DFT results

crystal; symmetry; method; volume [Å³/atom]
orthorhombic Au2K2S4Zr; C222, no. 21; PET-OMat-S (machine-learned potential); 26.5